{"compound": "SrRh6Ge3Si", "space_group": "P-6m2", "system": "Sb incorporated on the Si sublattice, 1 in every 6 substituted", "method": "DFT (r2SCAN)", "DOS within ~0.4 eV of EF [states/eV per atom]": 0.386}
{"compound": "Y4Au3Al", "space_group": "Pmm2", "method": "hybrid DFT (HSE06)", "DOS within ~0.4 eV of EF [states/eV per atom]": 0.663}